First-principles data

When the (110) face of SrSiAs2 (I-42d) (slab thickness = 10.1 Å) is calculated with GW (G0W0 from r2SCAN), the theoretical energy band gap is 2.36 eV.
When the (100) surface of GeSi3 (P-4m2) (5.8 Å film, hydrogen-capped) is calculated with DFT (PBEsol), the E_vac − E_CBM is 3.39 eV.
When the (110) face of AgAt (F-43m) (slab thickness = 11.7 Å) is calculated with DFT (r2SCAN), the nearest-neighbor distance averaged over all atoms is 2.904 angstrom, the slab thickness d between the centres of the outermost atoms is 9.269 angstrom and the shortest interatomic distance d_min is 2.866 angstrom.
We ran DFT (LDA) on Pt_{Rh} in TaRh2Zn (I4/mmm) (1 out of 16) (remark: doubtful: it includes the strain energy of another functional's geometry) and found that its ΔE_sub is -0.12 eV.
When AlGa3N3P (Pm) is calculated with DFT (LDA) (remark: doubtful: it includes the strain energy of another functional's geometry), the mixing energy relative to Al4N3P and Ga4N3P in the Pm structure is 32.16 meV per atom.
We ran MACE-MPA-0 (machine-learned potential) on a neutral Au-on-Mg antisite (next to 2 Au, 4 Mg and 6 Pt) in Mg6Pt5Au (P2/m) (24-atom cell, from the pure elements) and found that its formation enthalpy is 1.29 eV.
We ran DFT (r2SCAN) on NiSi (Pmmn) and found that its near-Fermi-level density of states (DOS, window half-width ≈ 0.4 eV) is 0.260 states/eV per atom.
We ran hybrid DFT (HSE06) on Cu_{Ir} in IrPt (P4/nmm) (1 out of 16) (remark: doubtful: the average over energy may be far from the value at the Fermi level itself, and can even change the other way) and found that its near-Fermi-level density of states (DOS, window half-width ≈ 0.4 eV) is 0.750 states/eV per atom.